| Compound | Space group | Case | Method | Result |
|---|---|---|---|---|
| B2 Bi1 K1 O6 Sr1 | P2$_1$/m, No. 11 | - | HSE | computed direct gap E$_g$^dir 4.42 eV |
| lithium nickel oxide (Li$_4$Ni$_5$O$_{12}$) | C2/c, No. 15 | - | r²SCAN+U | enthalpy of formation -1.2 eV atom⁻¹ |
| S1 Si1 Te1 | P$\bar{1}$, No. 2 | - | G0W0 with spin-orbit coupling | computed electronic band gap 3.2 eV |
| Ca1 O4 Sb2 | P4$_2$/mbc, No. 135 | - | a calculation of effective masses (r²SCAN on HSE06's structure, without spin-orbit coupling) | splitting between the spin-up and spin-down conduction band minima 0.00 eV; energy of the next band above the CBM at the same k-point, relative to the CBM 0.40 eV; smallest energy separation to the next band among states near the valence band maximum 0.00 eV; effective hole mass m$_h$* along the direction of smallest mass 1.35 m_0; hole effective mass in the heaviest direction 2.01 m_0; energy separation between the VBM and the opposite-spin valence band edge 0.00 eV |
| Hf4TaGe3 | I4/mcm | - | GGA-PBEsol | magnetic moment per atom 0.0 μB/atom |
| Lu3GeV7WO24 | P1 | - | HSE | computed electronic band gap 2.5 eV |
| Ba9Bi2Te6 | P21/c | - | r²SCAN+rVV10 | compression modulus 28 GPa |
| Lu2Zn6Th2O6S7 | P-4m2 | - | r²SCAN | mass per unit volume 6.08 g/cc; ΔE vs. competing phases 40 meV atom⁻¹; cohesive energy 5.21 eV atom⁻¹ |
| K2Nb3S6 | P63/mcm | - | r²SCAN | mass per unit volume 3.83 g/cc; ΔE vs. competing phases -15 meV atom⁻¹; cohesive energy 4.97 eV atom⁻¹; total DOS at the Fermi energy 0.30 per eV per atom |
| As3 Cu12 Sb1 | R3c, No. 161 | - | r²SCAN | enthalpy of formation 0.0 eV atom⁻¹ |
| rubidium scandium hafnium nitride (RbSc$_2$Hf$_5$N$_8$) | R$\bar{3}$m, No. 166 | - | r²SCAN | V/N 13 Å^3/atom |
| nickelic oxide | R$\bar{3}$, No. 148 | - | r²SCAN+U | magnetic moment per atom 0.4 μB/atom |
| Ni3Pt3GeSi2 | P-62m | interstitial H | r²SCAN | single-atom hydrogen binding energy in the host -0.80 eV; lattice volume expansion due to a single hydrogen interstitial 3.8 Å^3; change in total magnetic moment of the cell on adding one H atom 0.00 μB |
| scheelite-type lead molybdenum oxide | - | - | HSE | computed electronic band gap 3.8 eV |
| intermetallic Th$_2$Pd$_6$Be | Fm$\bar{3}$m, No. 225 | - | r²SCAN | mass per unit volume 11.56 g/cc; ΔE vs. competing phases 81 meV atom⁻¹; cohesive energy 5.26 eV atom⁻¹; total DOS at the Fermi energy 0.48 per eV per atom |
| Co2 Ge1 Si1 Ta2 | I$\bar{4}$2d, No. 122 | - | r²SCAN | mass per unit volume 10.82 g/cc; ΔE vs. competing phases 30 meV atom⁻¹; cohesive energy 6.20 eV atom⁻¹ |